{"compound": "3C-SiC", "space_group": "#216", "system": "Zr incorporated on the C sublattice (Zr_C)", "method": "HSE06 hybrid DFT", "d_min(Zr–Si), q = +4 [Å]": 2.35, "displacement of Zr from the lattice site in charge state +4 [Å]": 1.08, "d_min(Zr–Si), q = +3 [Å]": 2.36, "displacement of Zr from the lattice site in charge state +3 [Å]": 1.02, "d_min(Zr–C), q = +2 [Å]": 2.18, "displacement of Zr from the lattice site in charge state +2 [Å]": 1.27}